## C4H5IN2O [P-1], -4.5% biaxial strain in the (010) plane
HSE06+D3 results
longest O bond length in the first coordination shell: 1.395 Å
strain along the (010) plane normal: 3.093 %

## Lu2ScAlO6 [C2/m], -1.5% uniaxial strain along [010]
r2SCAN+D3(BJ)-ATM results
directionally averaged hole effective mass (harmonic mean): 1.236 m_0

## SiBr₃ (disilicon hexabromide) [#148]
HSE06+BSE results
binding energy Eb of the lowest-energy direct exciton: 1.740 eV
photon energy of the first optically allowed exciton resonance: 3.694 eV
refractive index at 589 nm including excitonic effects: 1.888

## C₆H₁₂Se₂ [#2]
RS-DDH+SOC results
calculated E_gap: 4.11 eV

## sodium lithium rhodium sulfide (NaLi₂Rh₃S₆) [#148], +1.6% uniaxial strain along [0001]
HSE06 results
remark: doubtful: the k-points may have missed a band edge, or a crossing of bands
calculated E_gap: 2.13 eV

## Te₃MoO₁₂ [#47]
r2SCAN results
volume: 13.3 Å3/atom

## C₁₈H₁₂Cl₄ [#2]
HSE06+D3(BJ) results
remark: doubtful: the cell isn't fully relaxed
volume: 11.8 Å3/atom

## hafnium tantalum vanadium germanide (HfTaV₂Ge₂) [#99]
LAK results
volume: 16.3 Å3/atom

## C₅H₈NO₃PSe [#14]
HSE06+D3 results
calculated E_gap: 3.17 eV

## CuMn₃Ag₂ intermetallic [#6]
r2SCAN results
net spin moment: 0.66 μB per atom

## TaW2Ag [Fm-3m]
WC results
volume: 16.4 Å3/atom

## Na3PuO4 [Fmmm], +3.6% biaxial strain in the (001) plane, other dimensions held
PBEsol results
remark: doubtful: the result may have an error that comes from the set-up or the analysis
longest Na bond length in the first coordination shell: 2.496 Å

## magnesium cadmium hydride (Mg₂CdH₆) [#225], on the lattice of Mg2FeH6
LDA results
DOS near EF (about ±0.2 eV): 0.161 states/eV per atom

## ordered In₀.₁₂₅Ga₀.₈₇₅Te₀.₂₅Se₀.₇₅ [#156]
PET-OMAD-S+D3(BJ) (machine-learned potential) results
volume: 24.6 Å3/atom

## calcium chromium fluoride (CaCrF₅) [#71]
SCAN+rVV10 results
remark: doubtful: it includes the strain energy of another functional's geometry
E_f: -3.61 eV per atom

## C2Cl6Se [P21/m], at 3 GPa
rev-vdW-DF2 results
remark: doubtful
directionally averaged hole effective mass (harmonic mean): 1.215 m_0

## ScSiO [#166]
RPA@r2SCAN results
E_f: -2.20 eV per atom

## GaAlBSb3 [Cc], P1 order with 71% unlike pairs
PBEsol results
Vickers hardness (empirical model): 6.080 GPa
polycrystalline longitudinal elastic wave velocity vl: 4.725 km/s
S-wave velocity of the polycrystalline material: 2.753 km/s
Debye characteristic temperature from elastic data: 312.5 K

## Hf₂IrPtCu₂Al₂ [#115]
PET-OMat-S (machine-learned potential) results
Hill shear modulus: 20.74 GPa
E_Hill: 59.75 GPa
C11: 209.9 GPa
C12: 130.1 GPa
C13: 160.0 GPa
C33: 180.2 GPa

## CaCuF6 [R-3]
r2SCAN results
remark: doubtful: it includes the strain energy of another functional's geometry
E_f: -2.30 eV per atom

## HfTiSnS6 [R-3], +2.25% uniaxial strain along [11-20]
rev-vdW-DF2 results
remark: doubtful: the gap is so narrow that the bands may be crossed or inverted
calculated E_gap: 0.13 eV

## calcium aluminum telluride (Ca₂Al₂Te₅) [#164]
rev-vdW-DF2 results
incompressibility: 28 GPa

## CoCu intermetallic [#221]
PBEsol results
calculated density: 9.359 g cm⁻³
avg. NN distance rNN: 2.417 Å
cell parameter a: 2.791 Å
min. NN distance for Cu: 2.417 Å

## Ti₃HfCN₃ [#123], +4.5% uniaxial strain along [110]
HSE06 results
DOS near EF (about ±0.2 eV): 0.293 states/eV per atom
E(ε) − E(0): 30.58 meV atom⁻¹
uniaxial stress (tension positive): 20.90 GPa